Computed values

r2SCAN ΔSCF on r2SCAN+rVV10 geometries run on O(2×1)/W(110) with threefold-hollow adsorption at θ_O = 0.5, Si atom (in SiH3; bonded to 3 H, and to 3 W of the surface) of the adsorbed product of the step SiH3(NiPr2) → SiH3* + NiPr2*, areal coverage of 0.88 per square nanometer (remark: not checked against measurements; the product may have lower forms) finished: vacuum-referenced Si 2p3/2 BE shift (adsorbate-free substrate's work function added) from the gas-phase SiH3(NiPr2) value for Si with bonds to 3 H and N = -1.91 eV, initial-state part of the Si 2p3/2 shift (relative to Si bonded to 3 H and N in gaseous SiH3(NiPr2), after adding the adsorbate-free surface's work function) = 1.22 eV, final-state (screening) part of the Si 2p3/2 shift (relative to Si bonded to 3 H and N in gaseous SiH3(NiPr2), after adding the adsorbate-free surface's work function) = -3.13 eV